First-principles data

Within optB88-vdW, CuAuCdSiTe4 (I-4) is found to have a computed VBM–CBM gap of 0.0 eV. antiperovskite Mn3AgN (Pm-3m) was studied in PBEsol+DMFT (remark: not the ground state), where its computed VBM–CBM gap equals 0.0 eV. AgLaSb (I4<sub>1</sub>md) was studied in HSE06, where its computed VBM–CBM gap equals 0.0 eV. Within HSE06, In₃GaAlP₅ (Cm) is found to have a computed VBM–CBM gap of 2.0 eV. Sn4C3Ge (I-42m) was studied in r2SCAN, where its computed VBM–CBM gap equals 0.0 eV. Within HSE06, AuLa<sub>5</sub>S<sub>8</sub> (I-4) is found to have a computed VBM–CBM gap of 1.8 eV. Within HSEsol, In4GaP5 (I-4) is found to have a computed VBM–CBM gap of 1.5 eV. Experiment gives Ga0.2In0.8P (alloy, F-43m) a band gap of 1.54 eV (single crystal, 300 K, direct, absorption). Y<sub>2</sub>S<sub>2</sub>Se (Immm) (shear strain of +6.75% between the [010] and [100] directions) was studied in DD-r²SCANH, where its computed VBM–CBM gap equals 3.0 eV. CdCN2 (R-3m) was studied in r2SCAN, where its computed VBM–CBM gap equals 2.8 eV. AlYO<sub>2</sub>S (P4mm) (at the lattice parameters of BiAlO<sub>2</sub>S) was studied in LAK, where its computed VBM–CBM gap equals 3.9 eV. Cu<sub>4</sub>Si<sub>2</sub>S<sub>4</sub>TeSe (Cm) was studied in GW (G0W0 from r²SCAN), where its computed VBM–CBM gap equals 1.1 eV. Ga<sub>3</sub>AgSr (Fmm2) was studied in r²SCAN+D4, where its computed VBM–CBM gap equals 0.0 eV. SnIn<sub>2</sub>AgAu<sub>2</sub> (P-4m2) (-0.75% (001) biaxial strain) was studied in HSE06, where its computed VBM–CBM gap equals 0.0 eV. Zn<sub>2</sub>Ca<sub>2</sub>SeS<sub>3</sub> (C2) was studied in PBEsol, where its computed VBM–CBM gap equals 2.2 eV. B<sub>4</sub>Sb<sub>3</sub>As (P-43m) was studied in HSE06, where its computed VBM–CBM gap equals 1.4 eV. Ta<sub>6</sub>CN<sub>5</sub> (P-6m2) was studied in SOGGA, where its computed VBM–CBM gap equals 0.0 eV. CdPb<sub>3</sub>S<sub>2</sub>Se<sub>2</sub> (R3m) was studied in TASK, where its computed VBM–CBM gap equals 1.6 eV. Within MGGAC, ZnPbBe<sub>2</sub>Te<sub>4</sub> (P3m1) (at the lattice parameters of Be<sub>2</sub>HgZnTe<sub>4</sub>) is found to have a computed VBM–CBM gap of 0.8 eV. Within LDA, Zn<sub>3</sub>Mg<sub>2</sub>S<sub>4</sub>Se (I-4m2) is found to have a computed VBM–CBM gap of 2.3 eV. Within HSE06, AuPt<sub>5</sub> (Cmmm) is found to have a computed VBM–CBM gap of 0.0 eV. MgAg<sub>2</sub>GeS<sub>2</sub>Te<sub>2</sub> (Fmm2) was studied in HISS, where its computed VBM–CBM gap equals 1.1 eV. Au<sub>4</sub>K<sub>4</sub>Se<sub>3</sub>S (Pm) was studied in GW (G0W0 from HSE06), where its computed VBM–CBM gap equals 3.5 eV. Within CAM-B3LYP, zinc blende beryllium selenide (F-43m) is found to have a computed VBM–CBM gap of 6.5 eV. When it is measured, the band gap is 4.2 eV. Na2Ga2SSe3 (C2) was studied in HISS, where its computed VBM–CBM gap equals 3.6 eV.